Crystal; Symmetry; System; Functional; Remark; Result
Zr5BN4; I4/m, No. 87; -; RPBE; -; ΔE_H (RPBE) -0.199 eV
Sc4V23GaGe24; C2, No. 5; -; r2SCAN; -; net spin moment 0.0 μ_B/atom
Sc5Ru; C2/m, No. 12; (001) surface; r2SCAN+rVV10; -; electron work function 3.3 eV
MgBeSi2P4; I-4, No. 82; -; HSE06; -; net spin moment 0.0 μ_B/atom
HfTiC; C2/m, No. 12; -; PBEsol; -; net spin moment 0.0 μ_B/atom
Zr2AlC MAX phase; -; -; r2SCAN; -; "G 98 GPa; E 236 GPa"
Fe6AlSi; P4/mmm, No. 123; -; r2SCAN; -; "calculated density 6.90 g cm⁻³; decomposition energy (negative if stable) 22 meV per atom; E_coh 4.71 eV atom⁻¹; total DOS at the Fermi energy 0.62 per eV per atom"
Mg2ZnS3; Cc; As on S's site; r2SCAN, against HSE06's band edges; -; "donor transition level below the conduction band minimum 3.08 eV; acceptor CTL w.r.t. VBM 1.87 eV; min(ET − EV, EC − ET) for the deepest defect level 1.87 eV"
Pr3TlN; Pm-3m, No. 221; (110) surface; r2SCAN; -; surface energy γ 1.1 J/m²
ordered LiTa0.125Nb0.875O3; R3, No. 146; -; r2SCAN; -; enthalpy of formation -2.8 eV atom⁻¹
zinc blende magnesium telluride; -; Li at the Mg position; the study of a defect (r2SCAN+rVV10, against HSE06's band edges, with one trapped carrier's self-interaction removed); -; dopant defect formation energy with EF at the centre of the gap 0.14 eV
HgCd2SeS2; Cmc21, No. 36; -; HSE06; -; theoretical VBM–CBM gap 1.4 eV
Cu2ZnSiSe2S2; P1, No. 1; (20-3) surface; HSE06, as a correction to r2SCAN+rVV10; -; "ionisation energy calculated with HSE06 6.03 eV; electron affinity χ calculated with HSE06 3.59 eV"
Ag3In2; P-3m1, No. 164; -; r2SCAN; -; atomic volume 21 A^3/atom
calcium zinc oxysulfide; P63mc, No. 186; Ag at the Zn position; the study of a defect (r2SCAN, along one configuration coordinate); -; "FWHM of the defect emission band at 300 K 0.42 eV; Huang-Rhys factor of the defect 10.4"
Li2AgSn; F-43m, No. 216; (110) surface; r2SCAN; -; surface energy γ 0.8 J/m²
Ag2HgGeTe2Se2; C2; (100) surface; r2SCAN+rVV10; -; E_vac − E_VBM 5.1 eV
ScHf2N3; P-3m1, No. 164; (10-13) surface; r2SCAN; -; electron work function 2.7 eV
silver thiophosphate; Pmn21, No. 31; Pd at the Ag position; r2SCAN+rVV10, against HSE06's band edges; -; "min(ET − EV, EC − ET) for the deepest defect level 0.99 eV; donor transition level below the conduction band minimum 1.76 eV; dopant acceptor ionisation energy from the valence-band edge 1.34 eV"
AgMoO2(AsO4); P212121; (001) surface; r2SCAN; -; surface energy γ 0.5 J/m²
SrPt2; Fd-3m; -; r2SCAN; -; "G 55 GPa; E 145 GPa"
Ni3Ge4; C2/m, No. 12; -; r2SCAN; -; bulk modulus K 140 GPa
CuMo2O7; P2/c, No. 13; -; r2SCAN; -; enthalpy of formation -1.8 eV atom⁻¹
Cu8Ti15GeO40; P1; -; HSE06; the magnetic order is undecided; net spin moment 0.0 μ_B/atom